* C6H10N3O11P2Tb [C2/c]: r²SCAN+rVV10 number of electrons in occupied 2p states per O atom 4.8, occupied O 2p band centre relative to the VBM -3.04 eV, number of electrons in occupied 2p states per N atom 2.6, occupied N 2p band centre relative to the VBM -5.49 eV, number of electrons in occupied 1s states per H atom 0.6, occupied H 1s band centre relative to the VBM -5.23 eV
* AuFeSr2O6 [C2/m]: r²SCAN+U number of electrons in occupied 3d states per Fe atom 5.6, occupied Fe 3d band centre relative to the VBM -5.62 eV, number of electrons in occupied 5d states per Au atom 8.2, occupied Au 5d band centre relative to the VBM -5.42 eV, number of electrons in occupied 2p states per O atom 5.1, occupied O 2p band centre relative to the VBM -2.19 eV